First-principles data

HSE06 (relaxed in HSE06) predicts that oxygen vacancy, low-density amorphous InGaZnO4, 5.53 g/cc (168-atom supercell, sample 5, E_F at the CBM, referenced to ½O2) (remark: a learned potential made the glass; not checked against measurements; corrected for the glass's own relaxation) has a formation energy at the most stable site in charge state +2 of 2.66 eV.

HSE06 (relaxed in HSE06) predicts that O vacancy in amorphous In–Ga–Zn–O with a cation ratio In:Ga:Zn of 4:1:1 (174-atom supercell, sample 4, E_F at the CBM, referenced to ½O2) (remark: a learned potential made the glass; not checked against measurements) has a formation energy at the most stable site in charge state 0 of 2.51 eV.

hybrid DFT (HSE06) predicts that interstitial H in amorphous In-Ga-O with an In/Ga atomic ratio of 1/1 (180-atom supercell, sample 1, E_F at the CBM, referenced to ½H2) (remark: a learned potential made the glass; not checked against measurements; includes a lasting rearrangement of the glass) has a formation energy of the charge -1 defect at its most stable site as an OH group with two electrons trapped alongside of 0.32 eV.

DD-PBE0 gives interstitial H in amorphous Ga-Zn-O with an Ga/Zn atomic ratio of 2/1 (168-atom supercell, sample 1, E_F at the CBM, referenced to ½H2) (remark: a learned potential made the glass; not checked against measurements) a formation energy at the most stable site in charge state +1 of 0.22 eV and a formation energy at the energetically preferred site for net charge -1, taking only the hydride form for the -1 state of -0.59 eV.

DD-PBE0 gives V_O in a-In-Zn-O (In:Zn = 1:5) (average over samples, Fermi energy at the conduction band bottom, with respect to ½O2) (remark: a learned potential made the glass; not checked against measurements) a formation energy at the most stable site in charge state +2 of 2.45 eV and a formation energy at the most stable site in charge state 0 of 2.49 eV.

DFT (r2SCAN) predicts that H at an interstitial site in amorphous In-Ga-Zn oxide (In:Ga:Zn = 1:4:1 at. ratio) (174-atom supercell, sample 7, E_F at the CBM, referenced to ½H2) (remark: a learned potential made the glass; not checked against measurements) has a formation energy at the most stable site in charge state +1 of -0.81 eV and a formation energy at the energetically preferred site for net charge -1, taking only the hydride form for the -1 state of 0.36 eV.

hybrid DFT (HSE06) predicts that H at an interstitial site in amorphous In-Ga-Zn oxide (In:Ga:Zn = 3:2:1 at. ratio) (174-atom supercell, sample 4, E_F at the CBM, referenced to ½H2) (remark: a learned potential made the glass; not checked against measurements) has a formation energy at the most stable site in charge state +1 of -1.31 eV, a formation energy at the energetically preferred site for net charge -1, taking only the hydride form for the -1 state of 0.81 eV and a formation energy of the charge -1 defect at its most stable site as an OH group with two electrons trapped alongside of 0.22 eV.

HSE06 (relaxed in HSE06) predicts that O vacancy in amorphous In–Ga–Zn–O with a cation ratio In:Ga:Zn of 10:1:1 (177-atom supercell, sample 5, E_F at the CBM, referenced to ½O2) (remark: a learned potential made the glass; not checked against measurements) has a formation energy at the most stable site in charge state +2 of 1.25 eV and a formation energy at the most stable site in charge state 0 of 1.88 eV.

HSE06 (relaxed in HSE06) predicts that V_O in a-In-Ga-O (In:Ga = 1:5) (180-atom supercell, sample 6, E_F at the CBM, referenced to ½O2) (remark: a learned potential made the glass; not checked against measurements; corrected for the glass's own relaxation) has a formation energy at the most stable site in charge state +2 of 2.83 eV.

DFT (r2SCAN) gives H at an interstitial site in amorphous In-Ga-Zn oxide (In:Ga:Zn = 2:1:2 at. ratio) (161-atom supercell, sample 7, E_F at the CBM, referenced to ½H2) (remark: a learned potential made the glass; not checked against measurements; the trap may ionise in a larger cell; includes a lasting rearrangement of the glass) a formation energy of the charge -1 defect at its most stable site as an OH group with two electrons trapped alongside of -0.06 eV.

DFT (r2SCAN) gives H at an interstitial site in amorphous In-Ga-Zn oxide (In:Ga:Zn = 1:3:6 at. ratio) (average over samples, Fermi energy at the conduction band bottom, with respect to ½H2) (remark: a learned potential made the glass; not checked against measurements) a formation energy at the most stable site in charge state +1 of -0.95 eV and a formation energy at the energetically preferred site for net charge -1, taking only the hydride form for the -1 state of 0.47 eV.

HISS predicts that interstitial H in amorphous In-Zn-O with an In/Zn atomic ratio of 1/2 (156-atom supercell, sample 3, E_F at the CBM, referenced to ½H2) (remark: a learned potential made the glass; not checked against measurements) has a formation energy at the most stable site in charge state +1 of -1.09 eV and a formation energy at the energetically preferred site for net charge -1, taking only the hydride form for the -1 state of 0.33 eV.